According to ωB97M-V/SMD//B3LYP-D4, the aqueous cleavage of the Ti-O bond of Ti(OH)3-OSi(OH)3 (a cluster model of a silicate of Ti) by OH⁻ (3 further explicit waters, etchant at 1 mol/L, hydrolysis) (remark: this method missed its lab check; the vibrations don't confirm a saddle; the metal has fewer neighbors than in many solids, so may react far more easily than its film; the metal may hold too few waters; ωB97M-V's barriers on metals are below measured ones; forms with a further bridge, which can be much lower, were left out) has a ΔE‡_elec(gas) contribution to ΔG‡ (25 °C) of 53.1 kJ mol⁻¹, a continuum solvation component of the Gibbs free energy barrier at 25 °C of -16.3 kJ mol⁻¹, a ΔZPE‡ at 25 °C of 0.0 kJ mol⁻¹, a thermal enthalpy correction to ΔG‡ (excluding ZPE) at 25 °C of -3.7 kJ mol⁻¹ and an entropic contribution (−TΔS‡) to the Gibbs free energy of activation at 25 °C of 8.1 kJ mol⁻¹.
At the ωB97M-V/SMD//B3LYP-D4 level, the aqueous cleavage of the Si-N bond of Si(CH3)2(NH2)-NHSiH3 (a cluster model of SiCN) by water (helped by H3PO4) (3 further explicit waters, etchant at 1 mol/L, associative path) (remark: this method missed its lab check; ωB97M-V's Si-N barriers are far below those from measured etch rates) shows a ΔE‡_elec(gas) contribution to ΔG‡ (25 °C) of 157.9 kJ mol⁻¹, a continuum solvation component of the Gibbs free energy barrier at 25 °C of -114.0 kJ mol⁻¹, a ΔZPE‡ at 25 °C of -6.0 kJ mol⁻¹, a thermal enthalpy correction to ΔG‡ (excluding ZPE) at 25 °C of -3.5 kJ mol⁻¹ and an entropic contribution (−TΔS‡) to the Gibbs free energy of activation at 25 °C of 9.5 kJ mol⁻¹.
At the ωB97M-V/SMD//B3LYP-D4 level, the oxidation of the Si–Si bond in the silicon cluster model SiF$_{3}$-SiH$_{3}$ by HO$_{2}$⁻ in aqueous solution (with 3 extra water molecules treated explicitly, 1 mol L⁻¹ etchant, oxidation via a multistep mechanism) (remark: this method missed its lab check) shows a ΔE‡_elec(gas) contribution to ΔG‡ (25 °C) of 147.4 kJ mol⁻¹, a continuum solvation component of the Gibbs free energy barrier at 25 °C of -73.8 kJ mol⁻¹, a ΔZPE‡ at 25 °C of -14.9 kJ mol⁻¹, a thermal enthalpy correction to ΔG‡ (excluding ZPE) at 25 °C of -5.2 kJ mol⁻¹ and an entropic contribution (−TΔS‡) to the Gibbs free energy of activation at 25 °C of 12.6 kJ mol⁻¹.
According to ωB97M-V/SMD//B3LYP-D4, the breaking of the silicon–silicon bond in SiH$_{2}$(OH)-Si(SiH$_{3}$)$_{2}$GeH$_{3}$ (a molecular model of SiGe) by the HF$_{2}$⁻ ion in water (1 M etchant, 3 more waters treated explicitly, associative channel) (remark: this method missed its lab check; rough, as its top isn't a saddle) has a ΔE‡_elec(gas) contribution to ΔG‡ (25 °C) of 48.0 kJ mol⁻¹, a continuum solvation component of the Gibbs free energy barrier at 25 °C of -28.8 kJ mol⁻¹, a ΔZPE‡ at 25 °C of 5.7 kJ mol⁻¹, a thermal enthalpy correction to ΔG‡ (excluding ZPE) at 25 °C of 3.4 kJ mol⁻¹ and an entropic contribution (−TΔS‡) to the Gibbs free energy of activation at 25 °C of 46.4 kJ mol⁻¹.
At the ωB97M-V/SMD//B3LYP-D4 level, Si–N bond cleavage by HF together with H$_{3}$O⁺ in the silicon nitride cluster model Si(NH$_{2}$)$_{3}$-NH$_{2}$ in aqueous solution (reactants plus 3 explicit H2O, preformed etchant complex conc. 1 M, associative mechanism) (remark: this method missed its lab check; ωB97M-V's Si-N barriers are far below those from measured etch rates) shows a ΔE‡_elec(gas) contribution to ΔG‡ (25 °C) of -4.3 kJ mol⁻¹, a continuum solvation component of the Gibbs free energy barrier at 25 °C of 37.6 kJ mol⁻¹, a ΔZPE‡ at 25 °C of -2.4 kJ mol⁻¹, a thermal enthalpy correction to ΔG‡ (excluding ZPE) at 25 °C of 1.4 kJ mol⁻¹ and an entropic contribution (−TΔS‡) to the Gibbs free energy of activation at 25 °C of -3.3 kJ mol⁻¹.
At the ωB97M-V/SMD//B3LYP-D4 level, the wet-etch step in which HF and H$_{3}$O⁺ in water jointly break the Si-N bond of the SiCN cluster model Si(NH$_{2}$)$_{3}$-NHCH$_{3}$ (reactants plus 3 explicit H2O, preformed etchant complex conc. 1 M, associative mechanism) (remark: this method missed its lab check; probably overstates the barrier, as another protonated group would leave first; ωB97M-V's Si-N barriers are far below those from measured etch rates) shows a ΔE‡_elec(gas) contribution to ΔG‡ (25 °C) of 47.0 kJ mol⁻¹, a continuum solvation component of the Gibbs free energy barrier at 25 °C of 3.6 kJ mol⁻¹, a ΔZPE‡ at 25 °C of -7.9 kJ mol⁻¹, a thermal enthalpy correction to ΔG‡ (excluding ZPE) at 25 °C of 1.4 kJ mol⁻¹ and an entropic contribution (−TΔS‡) to the Gibbs free energy of activation at 25 °C of -3.8 kJ mol⁻¹.
At the ωB97M-V/SMD//B3LYP-D4 level, H$_{3}$O⁺-assisted B–O bond scission by aqueous H$_{3}$PO$_{4}$ in the B(OH)$_{2}$–OSi(OH)$_{3}$ cluster model of borosilicate glass (reactants plus 3 explicit H2O, preformed etchant complex conc. 1 M, associative mechanism) (remark: this method missed its lab check) shows a ΔE‡_elec(gas) contribution to ΔG‡ (25 °C) of -64.6 kJ mol⁻¹, a continuum solvation component of the Gibbs free energy barrier at 25 °C of 48.9 kJ mol⁻¹, a ΔZPE‡ at 25 °C of 9.7 kJ mol⁻¹, a thermal enthalpy correction to ΔG‡ (excluding ZPE) at 25 °C of -3.4 kJ mol⁻¹ and an entropic contribution (−TΔS‡) to the Gibbs free energy of activation at 25 °C of 64.3 kJ mol⁻¹.
According to ωB97M-V/SMD//B3LYP-D4, the cleavage of the Ge–Ge bond in the Ge cluster model GeH(GeH$_{3}$)(OH)-GeH$_{3}$ by aqueous OH⁻ (1 M etchant, 3 more waters treated explicitly, associative channel) (remark: this method missed its lab check; ωB97M-V's barriers for Ge and SiGe are far above those from measured etch rates) has a ΔE‡_elec(gas) contribution to ΔG‡ (25 °C) of -47.0 kJ mol⁻¹, a continuum solvation component of the Gibbs free energy barrier at 25 °C of 76.3 kJ mol⁻¹, a ΔZPE‡ at 25 °C of -2.9 kJ mol⁻¹, a thermal enthalpy correction to ΔG‡ (excluding ZPE) at 25 °C of -0.7 kJ mol⁻¹ and an entropic contribution (−TΔS‡) to the Gibbs free energy of activation at 25 °C of 53.2 kJ mol⁻¹.
According to ωB97M-V/SMD//B3LYP-D4, the reaction in which HF cleaves the Zr–N bond of Zr(OH)$_{3}$-NHZr(OH)$_{3}$, a model fragment of an oxidised zirconium nitride surface, in an aqueous medium (explicit solvation by 3 further H2O, 1 mol dm⁻³ etchant, mechanism in which the metal first coordinates the new ligand) (remark: this method missed its lab check; rough, as its top isn't a saddle; the metal has fewer neighbors than in many solids, so may react far more easily than its film; the metal may hold too few waters; ωB97M-V's barriers on metals are below measured ones; forms with a further bridge, which can be much lower, were left out) has a ΔE‡_elec(gas) contribution to ΔG‡ (25 °C) of 63.7 kJ mol⁻¹, a continuum solvation component of the Gibbs free energy barrier at 25 °C of -6.3 kJ mol⁻¹, a ΔZPE‡ at 25 °C of -5.6 kJ mol⁻¹, a thermal enthalpy correction to ΔG‡ (excluding ZPE) at 25 °C of 0.1 kJ mol⁻¹ and an entropic contribution (−TΔS‡) to the Gibbs free energy of activation at 25 °C of -1.7 kJ mol⁻¹.
At the ωB97M-V/SMD//B3LYP-D4 level, the aqueous cleavage of the Si-N bond of Si(NH2)3-N(CH3)SiH3 (a cluster model of SiCN) by HF (3 further explicit waters, etchant at 1 mol/L, associative path) (remark: this method missed its lab check; probably overstates the barrier, as another protonated group would leave first; ωB97M-V's Si-N barriers are far below those from measured etch rates) shows a ΔE‡_elec(gas) contribution to ΔG‡ (25 °C) of 24.0 kJ mol⁻¹, a continuum solvation component of the Gibbs free energy barrier at 25 °C of 36.7 kJ mol⁻¹, a ΔZPE‡ at 25 °C of -14.2 kJ mol⁻¹, a thermal enthalpy correction to ΔG‡ (excluding ZPE) at 25 °C of -0.2 kJ mol⁻¹ and an entropic contribution (−TΔS‡) to the Gibbs free energy of activation at 25 °C of 0.0 kJ mol⁻¹.
According to ωB97M-V/SMD//B3LYP-D4, the H$_{3}$PO$_{4}$-promoted aqueous-phase hydrolysis of the Si-O linkage in the Si(OH)$_{2}$F-OSi(OH)$_{3}$ cluster representing SiO$_{2}$ (1 M etchant, 3 more waters treated explicitly, associative channel) (remark: this method missed its lab check) has a ΔE‡_elec(gas) contribution to ΔG‡ (25 °C) of -128.5 kJ mol⁻¹, a continuum solvation component of the Gibbs free energy barrier at 25 °C of 93.5 kJ mol⁻¹, a ΔZPE‡ at 25 °C of 17.5 kJ mol⁻¹, a thermal enthalpy correction to ΔG‡ (excluding ZPE) at 25 °C of -7.4 kJ mol⁻¹ and an entropic contribution (−TΔS‡) to the Gibbs free energy of activation at 25 °C of 74.3 kJ mol⁻¹.
At the ωB97M-V/SMD//B3LYP-D4 level, the aqueous-phase Si-O bond-breaking reaction between the HF$_{2}$⁻ anion and Si(OH)$_{3}$-OH (no further explicit waters, etchant at 1 mol/L, associative path) (remark: this method missed its lab check; with so few waters the separated reactants lie too high, so the etchant seems too reactive) shows a ΔE‡_elec(gas) contribution to ΔG‡ (25 °C) of 40.0 kJ mol⁻¹, a continuum solvation component of the Gibbs free energy barrier at 25 °C of -13.3 kJ mol⁻¹, a ΔZPE‡ at 25 °C of 4.8 kJ mol⁻¹, a thermal enthalpy correction to ΔG‡ (excluding ZPE) at 25 °C of -1.5 kJ mol⁻¹ and an entropic contribution (−TΔS‡) to the Gibbs free energy of activation at 25 °C of 4.9 kJ mol⁻¹.
According to ωB97M-V/SMD//B3LYP-D4, the aqueous cleavage of the Sc-O bond of ScF2(H2O)-OSc(OH)2(H2O) (a cluster model of Sc2O3) by acid hydrolysis with H3O⁺ (3 further explicit waters, etchant at 1 mol/L, hydrolysis) (remark: this method missed its lab check; the metal has fewer neighbors than in many solids, so may react far more easily than its film; the metal may hold too few waters; ωB97M-V's barriers on metals are below measured ones; forms with a further bridge, which can be much lower, were left out) has a ΔE‡_elec(gas) contribution to ΔG‡ (25 °C) of 58.3 kJ mol⁻¹, a continuum solvation component of the Gibbs free energy barrier at 25 °C of -6.8 kJ mol⁻¹, a ΔZPE‡ at 25 °C of 0.9 kJ mol⁻¹, a thermal enthalpy correction to ΔG‡ (excluding ZPE) at 25 °C of -5.5 kJ mol⁻¹ and an entropic contribution (−TΔS‡) to the Gibbs free energy of activation at 25 °C of 10.6 kJ mol⁻¹.
According to ωB97M-V/SMD//B3LYP-D4, the aqueous cleavage of the In-O bond of In(OH)2(H2O)-OSn(OH)3 (a cluster model of an oxide of In, Ga, Zn or Sn, such as IGZO or ITO) by OH⁻ (microsolvated by 3 additional H2O, c(etchant) = 1 mol/L, bond hydrolysis) (remark: this method missed its lab check; the metal has fewer neighbors than in many solids, so may react far more easily than its film; the metal may hold too few waters; ωB97M-V's barriers on metals are below measured ones; forms with a further bridge, which can be much lower, were left out) has a ΔE‡_elec(gas) contribution to ΔG‡ (25 °C) of 81.5 kJ mol⁻¹, a continuum solvation component of the Gibbs free energy barrier at 25 °C of -32.3 kJ mol⁻¹, a ΔZPE‡ at 25 °C of -6.0 kJ mol⁻¹, a thermal enthalpy correction to ΔG‡ (excluding ZPE) at 25 °C of 0.6 kJ mol⁻¹ and an entropic contribution (−TΔS‡) to the Gibbs free energy of activation at 25 °C of -2.8 kJ mol⁻¹.
According to ωB97M-V/SMD//B3LYP-D4, the aqueous cleavage of the Si-O bond of Si(CH2SiH3)(OH)2-OSiH3 (a cluster model of a low-k film or a silane's monolayer) by OH⁻ (1 M etchant, 3 more waters treated explicitly, associative channel) (remark: this method missed its lab check) has a ΔE‡_elec(gas) contribution to ΔG‡ (25 °C) of 28.3 kJ mol⁻¹, a continuum solvation component of the Gibbs free energy barrier at 25 °C of 24.0 kJ mol⁻¹, a ΔZPE‡ at 25 °C of 2.8 kJ mol⁻¹, a thermal enthalpy correction to ΔG‡ (excluding ZPE) at 25 °C of -6.0 kJ mol⁻¹ and an entropic contribution (−TΔS‡) to the Gibbs free energy of activation at 25 °C of 14.7 kJ mol⁻¹.
At the ωB97M-V/SMD//B3LYP-D4 level, the aqueous cleavage of the Si-H bond of Si(SiH3)(NH2)(OH)-H (a cluster model of silicon with nitrogen) by HF2⁻ (3 further explicit waters, etchant at 1 mol/L, associative path) (remark: this method missed its lab check; probably overstates the barrier, as another protonated group would leave first) shows a ΔE‡_elec(gas) contribution to ΔG‡ (25 °C) of 87.5 kJ mol⁻¹, a continuum solvation component of the Gibbs free energy barrier at 25 °C of -15.3 kJ mol⁻¹, a ΔZPE‡ at 25 °C of -2.2 kJ mol⁻¹, a thermal enthalpy correction to ΔG‡ (excluding ZPE) at 25 °C of -1.7 kJ mol⁻¹ and an entropic contribution (−TΔS‡) to the Gibbs free energy of activation at 25 °C of 6.0 kJ mol⁻¹.
According to ωB97M-V/SMD//B3LYP-D4, aqueous Si-Ge scission with HF as the etching species (Si(GeH$_{3}$)F$_{2}$-GeH$_{3}$ cluster for SiGe) (1 M etchant, 3 more waters treated explicitly, associative channel) (remark: this method missed its lab check; ωB97M-V's barriers for Ge and SiGe are far above those from measured etch rates) has a ΔE‡_elec(gas) contribution to ΔG‡ (25 °C) of 71.5 kJ mol⁻¹, a continuum solvation component of the Gibbs free energy barrier at 25 °C of -59.9 kJ mol⁻¹, a ΔZPE‡ at 25 °C of 1.5 kJ mol⁻¹, a thermal enthalpy correction to ΔG‡ (excluding ZPE) at 25 °C of 1.2 kJ mol⁻¹ and an entropic contribution (−TΔS‡) to the Gibbs free energy of activation at 25 °C of 47.8 kJ mol⁻¹.
At the ωB97M-V/SMD//B3LYP-D4 level, Ge-Si bond breaking by HF$_{2}$⁻(aq) in SiGe modeled as a GeHF$_{2}$-SiH$_{3}$ cluster (1 M etchant, 3 more waters treated explicitly, associative channel) (remark: this method missed its lab check; B3LYP-D4 and ωB97M-V disagree, so the saddle may be misplaced; ωB97M-V's barriers for Ge and SiGe are far above those from measured etch rates) shows a ΔE‡_elec(gas) contribution to ΔG‡ (25 °C) of 51.4 kJ mol⁻¹, a continuum solvation component of the Gibbs free energy barrier at 25 °C of 31.8 kJ mol⁻¹, a ΔZPE‡ at 25 °C of 8.3 kJ mol⁻¹, a thermal enthalpy correction to ΔG‡ (excluding ZPE) at 25 °C of -1.9 kJ mol⁻¹ and an entropic contribution (−TΔS‡) to the Gibbs free energy of activation at 25 °C of 58.7 kJ mol⁻¹.
According to ωB97M-V/SMD//B3LYP-D4, NH$_{3}$-promoted Si–O hydrolysis in water of Si(CH$_{3}$)$_{3}$-OSiH$_{3}$ (a cluster model of low-k organosilicate glass) (3 additional explicit water molecules, 1 M etchant, direct pathway without adduct formation) (remark: this method missed its lab check) has a ΔE‡_elec(gas) contribution to ΔG‡ (25 °C) of 39.5 kJ mol⁻¹, a continuum solvation component of the Gibbs free energy barrier at 25 °C of -4.8 kJ mol⁻¹, a ΔZPE‡ at 25 °C of 2.8 kJ mol⁻¹, a thermal enthalpy correction to ΔG‡ (excluding ZPE) at 25 °C of -1.0 kJ mol⁻¹ and an entropic contribution (−TΔS‡) to the Gibbs free energy of activation at 25 °C of 56.9 kJ mol⁻¹.
At the ωB97M-V/SMD//B3LYP-D4 level, aqueous Sc-N scission with HF as the etching species (Sc(OH)$_{2}$(H$_{2}$O)-NHSc(OH)$_{2}$(H$_{2}$O) cluster for ScN) (explicit solvation by 3 further H2O, 1 mol dm⁻³ etchant, mechanism in which the metal first coordinates the new ligand) (remark: this method missed its lab check; the metal has fewer neighbors than in many solids, so may react far more easily than its film; the metal may hold too few waters; ωB97M-V's barriers on metals are below measured ones; forms with a further bridge, which can be much lower, were left out) shows a ΔE‡_elec(gas) contribution to ΔG‡ (25 °C) of 85.0 kJ mol⁻¹, a continuum solvation component of the Gibbs free energy barrier at 25 °C of -10.2 kJ mol⁻¹, a ΔZPE‡ at 25 °C of -5.7 kJ mol⁻¹, a thermal enthalpy correction to ΔG‡ (excluding ZPE) at 25 °C of -0.9 kJ mol⁻¹ and an entropic contribution (−TΔS‡) to the Gibbs free energy of activation at 25 °C of -0.3 kJ mol⁻¹.
At the ωB97M-V/SMD//B3LYP-D4 level, the aqueous cleavage of the Ti-N bond of Ti(OH)3-NHTi(OH)3 (a cluster model of the oxidised surface of a nitride of Ti) by H2PO4⁻ (3 further explicit waters, etchant at 1 mol/L, a path on which the metal first binds the new group) (remark: this method missed its lab check; the metal has fewer neighbors than in many solids, so may react far more easily than its film; the metal may hold too few waters; ωB97M-V's barriers on metals are below measured ones; forms with a further bridge, which can be much lower, were left out) shows a ΔE‡_elec(gas) contribution to ΔG‡ (25 °C) of 87.1 kJ mol⁻¹, a continuum solvation component of the Gibbs free energy barrier at 25 °C of -35.8 kJ mol⁻¹, a ΔZPE‡ at 25 °C of -14.5 kJ mol⁻¹, a thermal enthalpy correction to ΔG‡ (excluding ZPE) at 25 °C of 1.2 kJ mol⁻¹ and an entropic contribution (−TΔS‡) to the Gibbs free energy of activation at 25 °C of -4.2 kJ mol⁻¹.
According to ωB97M-V/SMD//B3LYP-D4, the aqueous cleavage of the Ge-H bond of Ge(GeH3)2(SiH3)-H (a cluster model of SiGe) by HF2⁻ (3 further explicit waters, etchant at 1 mol/L, direct path with no adduct) (remark: this method missed its lab check; ωB97M-V's barriers for Ge and SiGe are far above those from measured etch rates) has a ΔE‡_elec(gas) contribution to ΔG‡ (25 °C) of 35.4 kJ mol⁻¹, a continuum solvation component of the Gibbs free energy barrier at 25 °C of 45.1 kJ mol⁻¹, a ΔZPE‡ at 25 °C of -0.4 kJ mol⁻¹, a thermal enthalpy correction to ΔG‡ (excluding ZPE) at 25 °C of 2.3 kJ mol⁻¹ and an entropic contribution (−TΔS‡) to the Gibbs free energy of activation at 25 °C of 51.9 kJ mol⁻¹.
According to ωB97M-V/SMD//B3LYP-D4, H$_{3}$O⁺-assisted Si–O bond cleavage by H$_{3}$PO$_{4}$ in the low-k organosilicate cluster model Si(CH$_{3}$)(OH)$_{2}$-OSiH$_{3}$ in aqueous solution (reactants plus 3 explicit H2O, preformed etchant complex conc. 1 M, associative mechanism) (remark: this method missed its lab check) has a ΔE‡_elec(gas) contribution to ΔG‡ (25 °C) of 5.6 kJ mol⁻¹, a continuum solvation component of the Gibbs free energy barrier at 25 °C of 6.0 kJ mol⁻¹, a ΔZPE‡ at 25 °C of 4.7 kJ mol⁻¹, a thermal enthalpy correction to ΔG‡ (excluding ZPE) at 25 °C of -3.5 kJ mol⁻¹ and an entropic contribution (−TΔS‡) to the Gibbs free energy of activation at 25 °C of 62.5 kJ mol⁻¹.
According to ωB97M-V/SMD//B3LYP-D4, the NH$_{3}$-promoted aqueous-phase hydrolysis of the Si-O linkage in the Si(OH)$_{3}$-OSiH$_{3}$ cluster representing SiO$_{2}$ (1 M etchant, 3 more waters treated explicitly, associative channel) (remark: this method missed its lab check) has a ΔE‡_elec(gas) contribution to ΔG‡ (25 °C) of -36.5 kJ mol⁻¹, a continuum solvation component of the Gibbs free energy barrier at 25 °C of 21.2 kJ mol⁻¹, a ΔZPE‡ at 25 °C of 17.7 kJ mol⁻¹, a thermal enthalpy correction to ΔG‡ (excluding ZPE) at 25 °C of -5.3 kJ mol⁻¹ and an entropic contribution (−TΔS‡) to the Gibbs free energy of activation at 25 °C of 65.5 kJ mol⁻¹.